| compound | system | theory | E_f(defect) at EF = (EV + EC)/2 for the most favorable chemical potentials [eV] |
|---|---|---|---|
| chalcopyrite copper aluminum ditelluride | Cd dopant on an Al site (Cd_Al) | the study of a defect (r2SCAN, against HSE06's band edges) | -0.27 |